compound & system & method & remark & ΔG° at 25 °C [kJ mol⁻¹] \\
\hline
aqueous conversion of [In(C2H6O7P2)(OH)(H2O)3] (octahedral, singlet, ligand bound by 2 phosphoryl O, protonated at alcohol O and phosphoryl O ×2) to [In(C2H5O7P2)(H2O)4] (pentagonal bipyramidal, singlet, ligand bound by 3 phosphoryl O, protonated at alcohol O and phosphoryl O) & balanced by liquid water; ligand, in any protonation state: 1-hydroxyethane-1,1-diphosphonate & r2SCAN-D4/SMD//B3LYP-D4 with no outer waters & not checked against measurements & 22.1 \\
aqueous conversion of [Co(C2H2N3)(H2O)5]⁺ (octahedral, quartet, ligand bound by 1 ring N) to [Co(C2H2N3)(H2O)4]⁺ (trigonal bipyramidal, quartet, ligand bound by 1 ring N) & balanced by liquid water; ligand, in any protonation state: 1,2,3-triazole & ωB97M-V/SMD//B3LYP-D4 with no outer waters & not checked against measurements & 13.8 \\
aqueous conversion of [Al(C6H5O7)(OH)(H2O)2]⁻ (octahedral, singlet, ligand bound by 1 alcohol OH and 2 carboxyl O, protonated at coordinated alcohol O) to [Al(C6H5O7)(OH)(H2O)]⁻ (trigonal bipyramidal, singlet, ligand bound by 1 alcohol O and 2 carboxyl O, protonated at carboxyl O) & balanced by liquid water; ligand, in any protonation state: citrate & LC-ωPBE-D3(BJ)/SMD//B3LYP-D4 with no outer waters & not checked against measurements & 4.2 \\
aqueous conversion of [Cu(HSO4)(H2O)5]⁺ (octahedral, doublet, ligand bound by 1 sulfuryl O, protonated at sulfuryl O) to [Cu(HSO4)(H2O)4]⁺ (square pyramidal, doublet, ligand bound by 1 sulfuryl O, protonated at sulfuryl O) & balanced by liquid water; ligand, in any protonation state: sulfate & ωB97M-V/SMD//B3LYP-D4 with no outer waters & not checked against measurements & 10.6 \\
[HfF(OH)$_{4}$(H$_{2}$O)]⁻(aq) → [HfF(OH)$_{4}$]⁻(aq) step (octahedral → TBP, both in the singlet state) & liquid water as the balancing species & PBE0-D3(BJ)/SMD//B3LYP-D4 with no outer waters & not checked against measurements & 1.9 \\
aqueous conversion of [RuF2(OH)4]²⁻ (octahedral, triplet) to [RuF2(OH)4]²⁻ (octahedral, singlet) & - & r2SCAN-D4/SMD//B3LYP-D4 with no outer waters & not checked against measurements & 77.4 \\
[AlF$_{4}$(H$_{2}$O)$_{2}$]⁻(aq) → [AlF$_{4}$(H$_{2}$O)]⁻(aq) step (octahedral → TBP, both in the singlet state) & liquid water as the balancing species & ωB97M-V/SMD//B3LYP-D4 with no outer waters & not checked against measurements & -11.0 \\
aqueous conversion of [NbO(O2)2(OH)]²⁻ (pentagonal pyramidal, singlet, ligand bound by 4 O) to [NbO(O2)2(OH)(H2O)]²⁻ (pentagonal bipyramidal, singlet, ligand bound by 4 O) & balanced by liquid water; ligand, in any protonation state: peroxide & ωB97M-V/SMD//B3LYP-D4 with 12 explicit outer waters and a learned potential's vibrations & not checked against measurements; unsure by about 10 kJ/mol & 20.0 \\
the aqueous conversion of [MoOCl(OH)3(H2O)]⁻ (distorted octahedral, doublet) to [MoOCl(OH)3]⁻ (trigonal bipyramidal, doublet) & balanced by liquid water & ωB97M-V/SMD//B3LYP-D4 with no outer waters & not checked against measurements & -11.7 \\
the aqueous conversion of [Si(C2H4NO2)(OH)5]²⁻ (octahedral, singlet, ligand bound by 1 amine N) to [SiO2(C2H4NO2)(OH)]²⁻ (tetrahedral, singlet, ligand bound by 1 amine N) & balanced by liquid water; ligand, in any protonation state: glycinate & LC-ωPBE-D3(BJ)/SMD//B3LYP-D4 with no outer waters & not checked against measurements & 2.1 \\
aqueous conversion of [Hf(C4H4O6)(H2O)6]²⁺ (square antiprismatic, singlet, ligand bound by 1 alcohol O and 1 carboxyl O, protonated at alcohol O and carboxyl O) to [Hf(C4H4O6)(H2O)5]²⁺ (dodecahedral, singlet, ligand bound by 1 alcohol OH and 2 carboxyl O, protonated at alcohol O and coordinated alcohol O) & balanced by liquid water; ligand, in any protonation state: L-tartrate & PBE0-D3(BJ)/SMD//B3LYP-D4 with no outer waters & not checked against measurements & 2.0 \\
the aqueous conversion of [Hg(SO4)(H2O)5] (octahedral, singlet, ligand bound by 1 sulfuryl O) to [Hg(SO4)(H2O)4] (trigonal bipyramidal, singlet, ligand bound by 1 sulfuryl O) & balanced by liquid water; ligand, in any protonation state: sulfate & PBE0-D3(BJ)/SMD//B3LYP-D4 with no outer waters & not checked against measurements & 0.1 \\